Calculated properties

AgCu2SbTe4 (space group I-42m)
functional: r²SCAN
density: 6.09 g/cm³
energy above competing phases: 23 meV/atom
cohesive energy: 2.87 eV/atom
states at Fermi level: 0.13 per eV per atom

MgCd3S4 (space group P-43m)
functional: r²SCAN
binding energy of a hydrogen-like donor: 44.4 meV
orbital radius of a hydrogen-like donor: 19.7 Å
static permittivity that screens a point charge: 8.2

rhombohedral PbCdLi6 (space group R-3m)
functional: r2SCAN+rVV10
bulk modulus: 26 GPa

tetragonal Pd2NaH2 (space group I4/mmm), (0 0 1)-oriented surface
functional: r²SCAN
adsorption energy of H by r2SCAN: -0.05 eV
adsorption energy of CO by r2SCAN: -1.354 eV
adsorption energy of H less that of CO by r2SCAN: 1.30 eV

L12 AgCu3 (space group Pm-3m), (1 0 0)-oriented surface
functional: RPBE
surface energy: 0.99 J/m²

orthorhombic BaO3 (space group Aea2)
functional: r2SCAN+rVV10
shear modulus: 19 GPa
Young's modulus: 52 GPa

Y2Hf2N3 (space group C2/m)
functional: r²SCAN
elongation of the equilibrium shape: 1.21
flatness of the equilibrium shape: 1.01
share of the equilibrium shape on its main form of face: 68 %
mean surface energy of the equilibrium shape: 1.45 J/m²
formation energy of a 5 nm particle: -1.472 eV per atom
sphericity of the equilibrium shape: 0.83

tetragonal Al2MnCr2Mo (space group P4mm)
functional: r²SCAN
volume: 14.0 Å³ per atom

triclinic Nb8CuCa7F48 (space group P-1)
functional: r²SCAN
energy of formation: -3.52 eV per atom

SrMg2As2 (space group P-3m1)
functional: r²SCAN
volume: 24.9 Å³ per atom

cubic Sn3NiLi2O8 (space group P4332)
functional: r²SCAN
remark: the magnetic order is undecided
net moment: 0.14 μB per atom

cubic Al2Hf (space group Fd-3m), (1 1 1)-oriented surface
functional: r²SCAN
surface energy: 1.61 J/m²

cubic Cr3Nb3N (space group Fd-3m)
functional: GGA-PBEsol
volume: 13.1 Å³ per atom

triclinic Fe9O10 (space group P-1), O_i center
functional: r2SCAN+U
volume that one added O atom takes up: 19.7 Å³
change of the cell's net moment with one O atom added: 0.00 μB
size of the change of volume on adding one O atom: 19.72 Å³

monoclinic Sr2GeTe2Se2 (space group P21/m)
functional: HSE
computed band gap: 1.01 eV

Zn2TeSe (space group R3m)
functional: r2SCAN+rVV10
density: 5.55 g/cm³
energy above competing phases: 31 meV/atom
cohesive energy: 2.79 eV/atom

MnPd4Al3 (space group R-3m), (01-18) surface
functional: r²SCAN
work function: 4.72 eV

tetragonal silver aluminum telluride (space group I-42d)
functional: HSE
computed least direct gap: 2.09 eV
computed band gap with spin-orbit coupling: 1.89 eV
density: 5.26 g/cm³
energy above competing phases: -68 meV/atom
experiment: band gap 2.2 eV (chalcopyrite), band gap 2.27 eV

zinc-blende ZnS
functional: HSE06+D3
computed band gap: 3.46 eV
experiment: band gap 3.68 eV (zincblende, 300 K)

alpha-cesium molybdate
functional: r²SCAN
depth of the self-trapped electron's level: 2.24 eV
electron self-trapping energy: 1.02 eV
depth of the level of an electron self-trapped on Mo: 2.24 eV

perovskite cesium calcium chloride
functional: r2SCAN+rVV10
energy of formation: -2.69 eV per atom

trigonal Bi4SiTe7 (space group P-3m1)
functional: HSE
computed band gap: 0.97 eV

Li3Sr2Sn5 (space group Ibam), (021) surface
functional: r²SCAN
surface energy: 0.58 J/m²

Ag4In4(TeO4)(SeO4)7 (space group Cm)
functional: r2SCANh
computed band gap with spin-orbit coupling: 2.24 eV
density: 4.89 g/cm³
energy above competing phases: 28 meV/atom

Th2Pd (space group I4/mcm)
functional: r2SCAN+rVV10
net moment: 0.00 μB per atom

wolframite-type scandium tantalate (space group P2/c)
functional: HSE
computed least direct gap: 5.81 eV

trigonal Zr8N (space group P-3m1), no spin
functional: r²SCAN
computed band gap: 0.00 eV

Ti5Ta2Nb5 (space group C2/m)
functional: r²SCAN
volume: 17.7 Å³ per atom

triclinic Fe2(C2O4)(HPO4)2·2H2O (space group P-1)
functional: r2SCAN+U+rVV10
shear modulus: 23 GPa
Young's modulus: 60 GPa

cubic Zn4Rh4Ba3 (space group I-43m), (1 0 0)-oriented surface
functional: r²SCAN
surface energy: 1.12 J/m²

Zr3TiN4 (space group Cmmm)
functional: r²SCAN
bulk modulus: 265 GPa

trigonal VTi8La7Sb8O48 (space group P312)
functional: r2SCANh
computed band gap: 2.73 eV